Fe-Co-Ni-Pd compound Fe$_{3}$Co$_{3}$NiPd$_{2}$ (space group P31m, trigonal), (10$\bar{1}$0) surface plane, 3.8 Å film
functional: PBEsol
remark: doubtful
density of states within about 0.2 eV of the Fermi level: 1.180 states/eV per atom
largest spin moment on one atom: 2.860 μB

PdNi2 (space group I4/mmm), (101) surface, 7.7 Å film
functional: PBE
density of states within about 0.2 eV of the Fermi level: 1.694 states/eV per atom
spin polarisation near the Fermi level: -78.20 %
largest spin moment on one atom: 0.832 μB

CoCuAl (space group F-43m), (110) surface, 7.9 Å film
functional: PBE
remark: doubtful: the cells may differ in a second way, such as a distortion that only some of them made, so their differences needn't come from the stated change
density of states within about 0.2 eV of the Fermi level: 0.847 states/eV per atom
spin polarisation near the Fermi level: -33.37 %
largest spin moment on one atom: 1.342 μB

SrCu$_{2}$O$_{3}$ (strontium copper oxide) (space group Pmmn, orthorhombic), (100) surface plane, 6.0 Å film
functional: PBE
density of states within about 0.2 eV of the Fermi level: 0.642 states/eV per atom

PtPdSi2 (space group Pmn21), (100) surface, 10.6 Å film
functional: PBE
density of states within about 0.2 eV of the Fermi level: 0.332 states/eV per atom

(001)-oriented FeB-type zirconium monosilicide surface, 10.6 Å film
functional: r2SCAN+rVV10
density of states within about 0.2 eV of the Fermi level: 0.640 states/eV per atom

MgCu3 (space group R-3m), (11-20) surface, 6.8 Å film
functional: PBEsol
density of states within about 0.2 eV of the Fermi level: 0.340 states/eV per atom

RuNiGe$_{2}$ (ruthenium nickel germanide) (space group P2$_{1}$, monoclinic), (001) surface plane, 14.2 Å film
functional: revPBE
density of states within about 0.2 eV of the Fermi level: 0.526 states/eV per atom

RuNiAl2, (110) film, about 10 Å thick, with Ge for the outermost Al
functional: PBE
density of states within about 0.2 eV of the Fermi level: 0.352 states/eV per atom

Co-Pt compound Co$_{5}$Pt (space group P2/m, monoclinic)
functional: PBEsol
density of states within about 0.2 eV of the Fermi level: 1.064 states/eV per atom
spin polarisation near the Fermi level: -67.84 %
largest spin moment on one atom: 1.790 μB

Mo-Co compound MoCo, (101)-oriented slab, about 8 Å thick ({111} on the underlying cubic axes)
functional: LDA (VWN)
density of states within about 0.2 eV of the Fermi level: 1.271 states/eV per atom

NbWSi4 (space group C2/m), (100) surface, 4.0 Å film
functional: PBE
density of states within about 0.2 eV of the Fermi level: 0.919 states/eV per atom

Ba-Mg compound BaMg$_{2}$, (10$\bar{1}$0)-oriented slab, about 11 Å thick, with In for the outermost Mg
functional: PBEsol
density of states within about 0.2 eV of the Fermi level: 0.932 states/eV per atom

(10$\bar{1}$0)-oriented hcp elemental cadmium surface, 10.2 Å film
functional: PBEsol
remark: doubtful
density of states within about 0.2 eV of the Fermi level: 0.334 states/eV per atom

elemental tin, (111)-oriented slab, about 8 Å thick
functional: LDA
density of states within about 0.2 eV of the Fermi level: 0.465 states/eV per atom

KFe$_{2}$As$_{2}$ (potassium iron arsenide) (space group I4/mmm, tetragonal), (101) surface plane, 3.6 Å film
functional: PBEsol
density of states within about 0.2 eV of the Fermi level: 0.627 states/eV per atom
spin polarisation near the Fermi level: -72.45 %
largest spin moment on one atom: 2.112 μB

LaAuSb2 (space group P4/nmm), (100) surface, 6.6 Å film
functional: PBEsol
remark: doubtful
density of states within about 0.2 eV of the Fermi level: 0.519 states/eV per atom

CoI2 (space group P-3m1), sheet, 1 layer
functional: LDA
density of states within about 0.2 eV of the Fermi level: 0.909 states/eV per atom
spin polarisation near the Fermi level: 92.74 %
largest spin moment on one atom: 0.838 μB

tantalum(III) nitride, (11$\bar{2}$0)-oriented slab, about 7 Å thick, with V for the outermost Ta
functional: PBEsol
density of states within about 0.2 eV of the Fermi level: 0.375 states/eV per atom
spin polarisation near the Fermi level: 16.44 %

tungsten monophosphide, (100)-oriented slab, about 8 Å thick, with Sb for the outermost P
functional: PBEsol
density of states within about 0.2 eV of the Fermi level: 0.642 states/eV per atom

Ca-Bi compound CaBi$_{2}$ (space group Cmcm, orthorhombic), (001) surface plane, 9.0 Å film
functional: r2SCAN+D3(BJ)
density of states within about 0.2 eV of the Fermi level: 0.397 states/eV per atom

(110)-oriented TiGeSi surface (space group C2/c, monoclinic), 7.6 Å film
functional: PBE
density of states within about 0.2 eV of the Fermi level: 0.628 states/eV per atom

Ta2NbC3 (space group P-3m1), (10-10) surface, 10.9 Å film
functional: revPBE
density of states within about 0.2 eV of the Fermi level: 0.385 states/eV per atom

(001)-oriented tetragonal rutile vanadium(IV) oxide surface, 4.3 Å film
functional: PBEsol
density of states within about 0.2 eV of the Fermi level: 0.394 states/eV per atom
spin polarisation near the Fermi level: 97.70 %
largest spin moment on one atom: 0.815 μB

Fe2CoNi3 (space group C2)
functional: PBE
density of states within about 0.2 eV of the Fermi level: 0.952 states/eV per atom
spin polarisation near the Fermi level: -66.44 %
largest spin moment on one atom: 2.689 μB

Fe (space group Fm-3m)
functional: PBE
remark: doubtful
density of states within about 0.2 eV of the Fermi level: 1.627 states/eV per atom
mean Fermi velocity: 3.773 10⁵ m/s

(010)-oriented TaNb$_{2}$CN$_{2}$ surface (space group Imm2, orthorhombic), 8.8 Å film
functional: PBE
density of states within about 0.2 eV of the Fermi level: 0.421 states/eV per atom

Co-Cu-Sn compound CoCuSn$_{2}$ (space group P$\bar{3}$m1, trigonal), (10$\bar{1}$0) surface plane, 13.8 Å film
functional: PBEsol
density of states within about 0.2 eV of the Fermi level: 0.687 states/eV per atom

(110)-oriented B2 nickel monoaluminide surface (space group Pm$\bar{3}$m, cubic), 12.3 Å film
functional: optB88-vdW
density of states within about 0.2 eV of the Fermi level: 0.480 states/eV per atom

In (space group I4/mmm), (101) surface, 10.8 Å film
functional: PBE
remark: doubtful
density of states within about 0.2 eV of the Fermi level: 0.408 states/eV per atom

NbWMo (space group Fmm2), (010) surface, 4.5 Å film
functional: r2SCAN
density of states within about 0.2 eV of the Fermi level: 1.055 states/eV per atom

(001)-oriented rutile molybdenum(IV) oxide surface (space group P4$_{2}$/mnm, tetragonal), 4.8 Å film
functional: PBE
remark: doubtful: a missing or small moment may come from starting with too little spin, or none
density of states within about 0.2 eV of the Fermi level: 0.347 states/eV per atom